We ran rev-vdW-DF2 on AlBrI on Al-terminated Al3Ta(110) and found that its smallest bond length between Al of the adsorbate and Ta of the surface is 2.61 Å, its d_min(Al_ads-Al_surf) is 2.92 Å, its smallest bond length between Br of the adsorbate and Al of the surface is 2.79 Å, its smallest bond length between I of the adsorbate and Al of the surface is 3.04 Å, its adsorbate Al–Br bond length is 2.40 Å and its adsorbate Al–I bond length is 2.61 Å.